{"formula": "tetragonal GeSi5N8", "sg": "No. 82", "xc": "optB88-vdW", "remark": "doubtful", "hole conductivity effective mass (directional harmonic mean) [m_0]": 1.432}